Crystal  Symmetry  System  Method  Formation enthalpy [eV/atom]  experiment
HoPaO$_4$  P4/mmm  -  r2SCAN  -4.05  -
RbNbSe$_2$  P6$_3$/mmc  -  r²SCAN+rVV10  -1.16  -
TaNClF  C2/m  -  r²SCAN+rVV10  -2.04  -
Tl$_3$In$_3$SiS$_8$  Cc  -  r²SCAN+rVV10  -0.68  -
Sr$_2$Ca$_3$CdO$_6$  Fddd  -  r2SCAN  -2.80  -
AgSc(CO$_3$)$_2$  P6$_3$/m  -  r2SCAN  -1.89  -
CaB$_2$O$_4$  P2$_1$  -  HSE06  -2.79  CaB2O4 (Pbcn): formation enthalpy -2030.9 kJ/mol, or -3.007 eV/atom (single crystal, 298 K)
VAl  P4/mmm  NSP calculation  r2SCAN  -0.28  -